DFT results

the gas-phase abstraction ZrCl4 + SiH3 → ZrCl3 + SiH3Cl by transition-state theory with Eckart tunneling on ωB97M-V//ωB97X-D3(BJ) (remark: not checked against measurements) -> log10 of the rate constant in cm³ molecule⁻¹ s⁻¹ (100 °C, high-pressure limit) -14.7, log10 of the rate constant in cm³ molecule⁻¹ s⁻¹ (200 °C, high-pressure limit) -14.3, log10 of the rate constant in cm³ molecule⁻¹ s⁻¹ (300 °C, high-pressure limit) -13.9, log10 of the rate constant in cm³ molecule⁻¹ s⁻¹ (400 °C, high-pressure limit) -13.6
interfacial C at coincident Ru(0001)/low-quartz SiO2(0001) (O-terminated), 1 solute per 0.82 nm², 13:4 surface unit cell match, twist angle 13.9°, SiO2 strain -0.9% and -0.9% by DFT (r2SCAN) (remark: this method missed its lab check; an idealized interface, with no sites tried inside the SiO2; the fracture surfaces are metastable; the bare oxygen-rich face may have a lower form) -> Rice-Wang change in the work of separation per solute atom (negative if embrittling) (solute on the Ru fracture surface) -0.58 eV, change in the work of separation per area (solute on the Ru fracture surface) -0.11 J/m²
dried amorphous SiO2, with strained, exposed Si and 1.4 free OH per nm², MoCl5 adsorbed on a full inhibitor layer of aniline (bound by aniline → C6H6N* + H*; 1.4 per nm²), 1.45 nm² cell by transition-state theory on HSE06-D3(BJ)//r²SCAN+rVV10 (remark: not checked against measurements; one patch of a glass that a learned potential made; the slab has a lower form; with estimated vibrations) -> Arrhenius activation energy of molecular desorption (400 °C) 1.01 eV, log10 of the rate constant of molecular desorption in s⁻¹ (250 °C) 8.1, log10 of the rate constant of molecular desorption in s⁻¹ (400 °C) 10.3, log10 of the rate constant of molecular desorption in s⁻¹ (550 °C) 11.6
monoclinic HfO2, interstitial Au atom, charge 0, spin 1/2, about C1 symmetry, nucleus: O with 3 Hf at 2.08 to 2.12 Å, 2.65 Å from the atom with the most spin by hybrid DFT (HSE06) (remark: this charge is never the stable one) -> net p spin on the atom (in its PAW sphere) 0.021 electrons
isolated neutral Ar–Cd atom pair, lowest electronic state found, classical scattering, repulsive part of the potential, Ar projectile on a stationary Cd target, lab-frame energy by scalar-relativistic r²SCAN (remark: not checked against measurements; the basis may hold a barely bound electron too tightly) -> nuclear stopping cross section (at 4066 eV) 1030 eV Å²
fragmentation of adsorbed SiI3CH3 into CH3 and SiI3 adspecies on Si-terminated t-MoSi2(112) by RPBE//rev-vdW-DF2 (remark: not checked against measurements) -> reaction energy (each species adsorbed separately) -1.24 eV
isolated neutral Pd–Sn atom pair, lowest state found, positive when the dipole vector (− to +) points toward Sn by scalar-relativistic r²SCAN -> dipole moment (0.8 Å apart) 1.41 D, dipole moment (0.9 Å apart) 0.15 D, dipole moment (1 Å apart) 0.15 D, dipole moment (1.1 Å apart) 1.25 D, dipole moment (1.2 Å apart) 0.01 D, dipole moment (1.3 Å apart) -0.44 D
low-density amorphous structure of InGaZnO4 at 4.75 grams per cubic centimetre, In atom (neighbours O at 2.08, 2.13 and 2.15 Å; H at 2.19 Å; nearest metal Zn at 3.00 Å; 1.81 Å from the defect) with the most spin in its sphere at an O vacancy holding one H (charge 0; as H on metal; the missing O was bonded to 1 In, 1 Ga and 1 Zn; nearest metals In at 1.8 Å, Zn at 2.0 Å, Ga at 2.3 Å, In at 3.7 Å and Zn at 4.1 Å) by DFT (r2SCAN) (remark: not checked against measurements; a learned potential made the glass; this method's Ga and In couplings were 30 to 70% too small in two measured radicals; the isotropic part lacks core polarization; this form is never the stable one in HSE06) -> isotropic ¹¹⁵In hyperfine coupling 4393 MHz, principal ¹¹⁵In hyperfine value (smallest in size) 4320 MHz, principal ¹¹⁵In hyperfine value (middle in size) 4331 MHz, principal ¹¹⁵In hyperfine value (largest in size) 4527 MHz
free-standing ZrO2 slab (parent phase: tetragonal P42/nmc, orientation: (001), cation layers: 2), 2 adsorbed H2O per face per 26 Å² surface unit cell, indices based on a 3.6 × 3.6 × 5.2 Å unit cell by HSE06 on r²SCAN+rVV10 geometries (remark: not checked against measurements; the film left that phase as it relaxed, and what it became depends on the search; sensitive to the arrangement of H) -> magnitude of the difference between its faces' vacuum levels 0.00 eV
OSiO adsorbed on Si-terminated PtSi(011) (axes b < a < c) by rev-vdW-DF2 -> shortest bond from adsorbate O to surface Si 1.66 Å, O-Si bond length within the adsorbate 1.69 Å
bare NiSi (010) substrate (Pnma axes, b < a, c), C atom (bonded to 3 H and O) of intact adsorbed MeOH, adsorption density 0.89 nm⁻² by r²SCAN ΔSCF on r²SCAN+rVV10 geometries (remark: not checked against measurements; the thin slab distorts; the surface is metastable, as it has a lower form) -> core-level C 1s binding-energy shift (relative to C bonded to 3 H and O in gaseous MeOH, after adding the adsorbate-free surface's work function) -0.73 eV, initial-state part of the C 1s shift (relative to C bonded to 3 H and O in gaseous MeOH, after adding the adsorbate-free surface's work function) 1.92 eV, final-state (screening) part of the C 1s shift (relative to C bonded to 3 H and O in gaseous MeOH, after adding the adsorbate-free surface's work function) -2.65 eV
(21-31) twin boundary in hcp Ru with W solute, one solute per 0.93 nm² of boundary area by RPBE (remark: the same calculation in r2SCAN missed its lab check) -> segregation energy from a substitutional site in bulk Ru (negative if bound) (most stable site) -0.21 eV
anatase TiO2 with 4 interstitial H and 1 Ti vacancy in 16 formula units, lowest-energy config. found, stress = 0, SG P-4, ideal anatase axes, a ≤ b by DFT (PBEsol) (remark: the same calculation in PBEsol on the r2SCAN+rVV10 structure missed its lab check) -> optical permittivity along a 6.59, optical permittivity along b 6.59, optical permittivity along c 5.77
cuprite (Cu2O), Ag dopant on a Cu site, μ_i = μ_i(pure element) for every species by r²SCAN with HSE06 band edges (remark: not converged with the cell's size; not checked against measurements) -> formation energy with Fermi level in mid gap 0.49 eV, most stable charge with Fermi level in mid gap 0.00 e
third intermediate in the aqueous cleavage of the Si-Si bond of Si(OH)3-SiH2OH (a cluster model of silicon) by water, 3 further explicit waters, in pure water, associative path; at this point: with the bond broken and a new group on the center by ωB97M-V/SMD//B3LYP-D4 -> intrinsic atomic orbital charge on the central Si 1.95 e, intrinsic atomic orbital charge on the leaving Si 0.16 e
NbRhP [Pnma], r2SCAN structure, axes b < a < c by r²SCAN + SOC + Boltzmann transport with a constant mean free path (remark: not checked against measurements) -> transverse orbital magnetoresistance Δρ/ρ (averaged over three axes, with field times mean free path at 100 T nm) 3.2 %, transverse orbital magnetoresistance Δρ/ρ (averaged over three axes, with field times mean free path at 1000 T nm) 69 %, longitudinal orbital magnetoresistance Δρ/ρ (averaged over three axes, with field times mean free path at 100 T nm) 1.4 %, longitudinal orbital magnetoresistance Δρ/ρ (averaged over three axes, with field times mean free path at 1000 T nm) 27 %
the gas-phase ion-pair formation e⁻ + Al(tBu) → Al⁺ + tBu⁻ + e⁻ by ωB97M-V//ωB97X-D3(BJ) (remark: not checked against measurements) -> thermochemical threshold energy at 0 K 8.31 eV
rock-salt-structured MgO with Mg-site Be substitution (4 in 16 f.u.), (001)-oriented film, -1% biaxial epitaxial strain, one SQS supercell, P1 symmetry, a_pc ≤ b_pc by PBEsol on r²SCAN+rVV10 geometries (remark: this method missed its lab check) -> optical permittivity along a 3.16, optical permittivity along b 3.17, optical permittivity along c 3.18
4H-SiC [P63mc], interstitial Li by DD-RSH-CAM (remark: a lower state may be missing; this method missed its lab check) -> highest stable charge 1 e, lowest stable charge 0.00 e
Mo(110) with an ordered (2×1) O adlayer in triply coordinated sites at θ = 1/2, reaction H2 → H* + H* (dissociative adsorption), 1.12 nm² supercell by rev-vdW-DF2//r²SCAN+rVV10 (remark: r2SCAN+rVV10 missed its lab check on barriers) -> activation barrier (from the adsorbed state) 0.04 eV, transition-state energy (relative to the separated reactants) 0.01 eV, reverse barrier 0.78 eV, overall barrier (largest rise from any state to a later one) 0.04 eV
gas-phase reaction SiH3(tBu) → SiH4 + Me2C=CH2 by PBE0-D3(BJ) -> magnitude of the transition state's imaginary frequency 904 cm-1, C-H distance in the transition state (breaking bond) 1.720 Å, Si-C distance in the transition state (breaking bond) 2.218 Å, Si-H distance in the transition state (forming bond) 1.628 Å
CH3CHCHC(a) → CH2CHCHC(a) + H(a) on the Al-terminated (100) face of RuAl by r²SCAN+rVV10//rev-vdW-DF2 (remark: not checked against measurements) -> reaction energy (each species adsorbed separately) 0.56 eV
PH3 adsorbate on a bare silicon (100) substrate, p(2×2) buckled-dimer surface, non-dissociative adsorption, θ = 0.85 nm⁻² by HSE06-D3//r²SCAN+rVV10 (remark: the same calculation in r2SCAN+rVV10 missed its lab check) -> adsorption energy (negative if bound) -1.41 eV
isolated neutral Ge–W atom pair, lowest-lying state found, measured from the free-atom dissociation limit by scalar-relativistic PBE0 (remark: not checked against measurements; lacks spin-orbit coupling, which matters here) -> interaction energy (1 Å apart) 178.1 eV, interaction energy (1.1 Å apart) 112.7 eV, interaction energy (1.2 Å apart) 71.90 eV, interaction energy (1.3 Å apart) 46.00 eV, interaction energy (1.4 Å apart) 28.77 eV, interaction energy (1.5 Å apart) 17.51 eV
glassy Zn2SiO4, reaction Zn-O + H2O → Zn-OH + H-O of one molecule with one Zn-O bond, single site chosen for low TS energy, bond length: 1.88 Å, attacked Zn coordination: 5 O, leaving O coordination: 1 Si + 1 Zn, bond angle at that O: 145° by r²SCAN+rVV10 (remark: a learned potential made the glass; other bonds change too; the molecule falls apart with no barrier; includes a lasting rearrangement of the glass; includes a settling of the glass itself) -> zero-point correction to the reaction energy (from the free gas and the empty glass) 0.11 eV
amorphous indium gallium zinc oxide with an atomic ratio of In:Ga:Zn = 5:1:6, In atom (neighbours O at 2.05, 2.13, 2.14, 2.18 and 2.19 Å; nearest metal Ga at 3.05 Å; 3.72 Å from the defect) at interstitial H (charge +1; as a hydroxyl; nearest metals Zn at 2.4 Å, Zn at 2.4 Å, In at 2.5 Å, Zn at 2.8 Å and In at 2.9 Å) by HSE06 ΔSCF on r²SCAN geometries (remark: not checked against measurements; a learned potential made the glass; without the cell's charged background, about 0.2 eV higher per unit of positive charge) -> core-level In 3d binding-energy shift (relative to its element's mean in the defect-free film) 0.10 eV
substrate-free film with 6 layers of cations cut parallel to (100) from a theta-phase Al2O3 crystal (C2/m), hkl for a 11.8 × 2.9 × 5.6 Å cell, 2×1 in-plane cell, +5 H2O per face per 33 Å² by LDA on r²SCAN+rVV10 geometries (remark: the same calculation in r2SCAN+rVV10 missed its lab check) -> surface energy (mean of both faces, relative to the crystal and free H2O at 0 K) -1.79 J/m2, energy change from the bare film (per H2O taken up, negative if favorable) -1.100 eV
wurtzite Al0.67Sc0.33N with silicon substituted on 6.25% of cation sites and a compensating cation-vacancy concentration of 2.08% of cation sites, no applied stress, one SQS realization with cell contents Al28Sc16Si3N48 by r²SCAN+rVV10 -> effective coordination number of N 3.6, mean bond length of N 1.925 Å
zinc-blende SiC (3C, F-43m) with 3.7% Sb substitution on the C sublattice (1.8×10²¹ dopants/cm³), non-SOC calculation, ordered array of neutral impurities, host at its undoped r2SCAN lattice constants by HSE06 on r²SCAN geometries (remark: not checked against measurements) -> number of free electrons per dopant 1, calculated band gap of the undoped host 2.224 eV
single Li atom on freestanding pristine monolayer PtSe2 in the 1T phase, landing site, 48 atoms in the sheet supercell by HSE06+rVV10 on r²SCAN+rVV10 geometries (remark: the spin state depends on the k-mesh) -> highest filled level relative to the vacuum (on the atom's side) -4.19 eV, lowest empty level relative to the vacuum (on the atom's side) -3.88 eV
wurtzite GaN with 8.33% Sc on the cation sublattice, (0001)-oriented film at -1% epitaxial strain, biaxial, one Ga44Sc4N48 special quasirandom structure, uniform switching through the hexagonal layered (h-BN-type) phase by r²SCAN+rVV10 (remark: not checked against measurements) -> switching barrier 570.0 meV per formula unit, energy of the reversed state relative to the start, with the dopants left in place 0.0 meV per formula unit
clean TiN (100) facet, reaction [C2H5O]* + MoF6 → F* + [C2H5O]MoF5 at a full inhibitor layer of ethanol (bound by EtOH → C2H5O* + ½ H2; 6.7 per nm²), surface cell area 1.78 nm² by rev-vdW-DF2//r²SCAN+rVV10 (remark: not checked against measurements; from a constrained structure, not a true saddle; its electronic state is in doubt; the adsorbed precursor is ionized, so this holds only at about one per cell) -> activation barrier (from the adsorbed state) 1.67 eV